Calculated properties

Ti6PtGe2 (10-10) surface (space group P-62m), 6.2 Å film | r2SCAN+SOC | WF 4.1 eV
RuNi4Al5 (space group P4/m) | MACE-MPA-0 (machine-learned potential) | ΔE_f -0.7 eV/atom